Simulation summary

According to PET-OMAD-S (machine-learned potential), KNaTe [No. 129] has a Hill shear modulus of 9.10 GPa, a VRH Young's modulus of 23.04 GPa, a stiffness matrix element C11 of 29.38 GPa, a stiffness matrix element C12 of 5.54 GPa, a stiffness matrix element C13 of 12.87 GPa and a stiffness matrix element C33 of 27.18 GPa. According to HSE06@PBE, ordered Cs0.5K0.5I [No. 123] has a calculated E_g of 4.70 eV. At the LDA level, NaAs3 [No. 166] shows a lowest optical phonon frequency at Γ (imaginary shown as negative) of -93.88 cm⁻¹. According to GGA-PBEsol, ordered InAs0.75Sb0.25 [No. 156] has a bulk modulus K of 51 GPa. According to HSE06@PBE, B2AsSb [No. 115] (biaxially strained by +1.2% in the (001) plane) has a calculated E_g of 1.26 eV. According to PET-OMat-S (machine-learned potential), LaScO3 [No. 187] (remark: without LO-TO splitting) has an ω_max(Γ) of 643 cm⁻¹. At the GGA-PBE level, Au4BiPb [No. 216] (remark: doubtful: it includes the strain energy of another functional's geometry) shows an energy relative to the composition-weighted average of Au2Pb and Au2Bi in their Fd-3m forms of -5.551 meV per atom. At the GGA-PBEsol level, HfVCSi [No. 123] (same cell size and shape as HfZrCSi) shows a net magnetization of 0.13 μ_B/atom.